* Cu3Al (space group Pmmn), 0.2 at.% excess Al, with the a axis shorter than b: r²SCAN + dilute-defect thermodynamics (remark: this method missed its lab check on diffusion in compounds) apparent activation energy of b-axis diffusion at 300 °C, Al vacancy mechanism, formation plus migration 2.74 eV, apparent activation energy of b-axis diffusion at 300 °C, Cu vacancy mechanism, formation plus migration 1.80 eV, Ea = E_f + Em for diffusion along [010] mediated by Cu antisite-vacancy pairs at 300 °C, effective value 3.25 eV, apparent activation energy for b-axis diffusion at 300 °C, Cu interstitial mechanism, formation plus migration 3.40 eV
* Al2Ti (space group Cmmm, orthorhombic), 0.2 at.% excess Al, with the a axis shorter than b: r²SCAN + dilute-defect thermodynamics (remark: this method missed its lab check on diffusion in compounds) Ea,eff for V_Al-mediated diffusion along [001] at 300 °C (formation + migration) 3.30 eV, Ea,eff for Al_i-mediated diffusion along [001] at 300 °C (formation + migration) 3.55 eV
* Ni5Al3 (space group Cmmm, orthorhombic), 0.2 at.% excess Ni, with the a axis shorter than b: r²SCAN + dilute-defect thermodynamics (remark: this method missed its lab check on diffusion in compounds) Ea,eff for V_Al-mediated diffusion along [001] at 300 °C (formation + migration) 2.69 eV, Ea,eff for V_Ni-mediated diffusion along [001] at 300 °C (formation + migration) 3.17 eV, apparent c-axis diffusion activation energy at 300 °C, Al antisite–vacancy complex mechanism, formation plus migration 4.05 eV, Ea,eff for Ni_i-mediated diffusion along [001] at 300 °C (formation + migration) 4.10 eV
* Zr4Al3 (space group P6/mmm, hexagonal), 0.2 at.% excess Zr: PBEsol + dilute-defect thermodynamics (remark: the same calculation in r2SCAN missed its lab check on diffusion in compounds; a lower path may exist) Ea,eff for V_Al-mediated diffusion along [001] at 300 °C (formation + migration) 7.53 eV, apparent c-axis diffusion activation energy at 300 °C, Zr antisite–vacancy complex mechanism, formation plus migration 6.06 eV, effective diffusion activation energy parallel to c at 300 °C, divacancy mechanism, including formation and migration terms 6.02 eV, Ea,eff for Al_i-mediated diffusion along [001] at 300 °C (formation + migration) 5.88 eV, Ea,eff for Zr_i-mediated diffusion along [001] at 300 °C (formation + migration) 4.83 eV
* Al5Mo (space group R-3c), 0.2 at.% excess Al: r²SCAN + dilute-defect thermodynamics (remark: this method missed its lab check on diffusion in compounds) effective activation energy for Al-vacancy-mediated diffusion in the basal plane at 300 °C (formation + migration) 1.60 eV, effective activation energy for diffusion in the basal plane via the Mo antisite-vacancy pair at 300 °C (formation + migration) 6.07 eV, basal-plane apparent activation energy for diffusion by the Al interstitial mechanism at 300 °C, formation plus migration 4.78 eV
* PtAl (space group P213, cubic), 0.2 at.% excess Al: PBEsol + dilute-defect thermodynamics (remark: the same calculation in r2SCAN missed its lab check on diffusion in compounds) Ea,eff(V_Al, 300 °C), formation plus migration 4.06 eV, Ea,eff(V_Pt, 300 °C), formation plus migration 2.79 eV, effective activation energy for diffusion via the Al antisite-vacancy pair at 300 °C (formation + migration) 2.79 eV, effective activation energy for diffusion via the Pt antisite-vacancy pair at 300 °C (formation + migration) 7.78 eV, total effective activation energy Q for diffusion by Al_i at 300 °C, sum of interstitial formation and migration terms 4.00 eV, total effective activation energy Q for diffusion by Pt_i at 300 °C, sum of interstitial formation and migration terms 6.19 eV
* Os2Al3 (space group I4/mmm, tetragonal), 0.2 at.% excess Al: PBEsol + dilute-defect thermodynamics (remark: the same calculation in r2SCAN missed its lab check on diffusion in compounds; uses lower magnetic states in which it wasn't relaxed) effective activation energy for Al-vacancy-mediated diffusion in the basal plane at 300 °C (formation + migration) 3.81 eV, effective activation energy for diffusion in the basal plane via the Al antisite-vacancy pair at 300 °C (formation + migration) 2.87 eV, effective activation energy for diffusion in the basal plane via the Os antisite-vacancy pair at 300 °C (formation + migration) 6.39 eV, basal-plane apparent activation energy for diffusion by the Al interstitial mechanism at 300 °C, formation plus migration 4.60 eV
* Al3Ni (space group Pnma, orthorhombic), 0.2 at.% excess Al: r²SCAN + dilute-defect thermodynamics (remark: this method missed its lab check on diffusion in compounds) Q_eff (E_f + Em) for diffusion via Al vacancies, ∥ a, 300 °C 2.52 eV, effective activation energy for Al interstitial-mediated diffusion along the a axis at 300 °C (formation + migration) 2.42 eV, effective activation energy for Ni interstitial-mediated diffusion along the a axis at 300 °C (formation + migration) 3.69 eV
* ScAl (space group Pm-3m, cubic), 0.2 at.% excess Sc: PBEsol + dilute-defect thermodynamics (remark: the same calculation in r2SCAN missed its lab check on diffusion in compounds) Ea,eff(V_Al, 300 °C), formation plus migration 2.61 eV, Ea,eff(V_Sc, 300 °C), formation plus migration 2.84 eV, effective activation energy for diffusion via the Al antisite-vacancy pair at 300 °C (formation + migration) 4.60 eV, effective activation energy for diffusion via the Sc antisite-vacancy pair at 300 °C (formation + migration) 2.33 eV, effective activation energy for divacancy-mediated diffusion at 300 °C (formation + migration) 3.08 eV, total effective activation energy Q for diffusion by Al_i at 300 °C, sum of interstitial formation and migration terms 4.64 eV
* Al3V (vanadium trialuminide) (space group I4/mmm, tetragonal), 0.2 at.% excess Al, D022 structure: RPBE + dilute-defect thermodynamics (remark: the same calculation in r2SCAN missed its lab check on diffusion in compounds) Ea,eff for V_Al-mediated diffusion along [001] at 300 °C (formation + migration) 3.10 eV
* Al3Y (space group P63/mmc, hexagonal), 0.2 at.% excess Al: PBEsol + dilute-defect thermodynamics (remark: the same calculation in r2SCAN missed its lab check on diffusion in compounds) Ea,eff for V_Al-mediated diffusion along [001] at 300 °C (formation + migration) 2.83 eV, apparent c-axis diffusion activation energy at 300 °C, Al antisite–vacancy complex mechanism, formation plus migration 3.47 eV, apparent c-axis diffusion activation energy at 300 °C, Y antisite–vacancy complex mechanism, formation plus migration 6.54 eV, Ea,eff for Al_i-mediated diffusion along [001] at 300 °C (formation + migration) 3.14 eV